DFT results

With AM05, we obtain for orthorhombic Cu1 P1 Pt1 Se2 (No. 36) (at the lattice parameters of PtCuPS₂) a density of states within about 0.2 eV of the Fermi level of 0.091 states/eV per atom.
With HISS+SOC, we obtain for L12 TiPt₃ (external pressure of 12 GPa) a density of states within about 0.2 eV of the Fermi level of 0.197 states/eV per atom and a mean Fermi velocity of 3.642 10⁵ m/s.
Calculations on tetragonal Mo4 Nb3 Ti1 (No. 123) with r2SCAN+rVV10 yield a density of states within about 0.2 eV of the Fermi level of 0.899 states/eV per atom.
With r2SCAN+SOC, we obtain for trigonal Cu1 In5 (No. 164) a density of states within about 0.2 eV of the Fermi level of 0.415 states/eV per atom.
With r2SCAN+SOC, we obtain for tetragonal B3 In1 P2 Sb2 (No. 115) a density of states within about 0.2 eV of the Fermi level of 0.023 states/eV per atom.
Calculations on orthorhombic Ca1 Ga2 Si1 Zn1 (No. 44) with PBEsol yield a density of states within about 0.2 eV of the Fermi level of 0.216 states/eV per atom, a Drude plasma energy (mean over directions) of 4.765 eV and a resistivity times mean free path, ρλ (mean over directions) of 20.01 10⁻¹⁶ Ω m².
With r2SCAN, we obtain for ZrAgPdAu (Pmmm) (on the lattice of ZrRhPdAu) a density of states within about 0.2 eV of the Fermi level of 1.275 states/eV per atom and a mean Fermi velocity of 2.417 10⁵ m/s.
With HSE06, we obtain for Nb2V3Fe (R-3m) (+3% biaxial strain in the (0001) plane) (remark: doubtful: the k-mesh, or the interpolation on it, may be too coarse) a density of states within about 0.2 eV of the Fermi level of 0.468 states/eV per atom.
With HSE06, we obtain for Ca2Au2PSb (P3m1) (at 4 GPa) a density of states within about 0.2 eV of the Fermi level of 0.037 states/eV per atom.
With HISS, we obtain for tetragonal Hf2 Mg1 Pd3 (No. 123) a density of states within about 0.2 eV of the Fermi level of 0.459 states/eV per atom.
Calculations on trigonal C1 Ge5 Si2 (No. 156) (-1.5% uniaxial strain parallel to [112̄0]) with r2SCAN yield a density of states within about 0.2 eV of the Fermi level of 0.063 states/eV per atom, an energy relative to the unstrained cell of 1.982 meV/atom and a uniaxial stress, positive in tension of -2.223 GPa.
Calculations on rhombohedral C1 Ge6 Si1 (No. 160) (-0.5% uniaxial strain parallel to [0001]) with PBEsol yield a density of states within about 0.2 eV of the Fermi level of 0.083 states/eV per atom, an energy relative to the unstrained cell of 0.272 meV/atom and a uniaxial stress, positive in tension of -0.888 GPa.